DFT results

Formula	Case	Theory	Remark	net Rh gain per ALD cycle at a substrate temperature of 100 °C [atoms/nm²]
thermal ALD of Rh on Rh(111) from Rh(acac)3, then AlH3(N(CH3)3)	doses: 10 Pa for 2 s then 100 Pa for 10 s, with 5 s purges, acac: acetylacetonate	a mean-field microkinetic model on RPBE//rev-vdW-DF2 (worse than guessing on published processes)	this model missed its lab check; the model has no sink for the precursor's carbon, so any that stays limits growth; no growth of Rh, with solid RhAl favoured; that may be false, as this functional puts deposition too far uphill; the co-reactant alone keeps depositing its own metal	0.00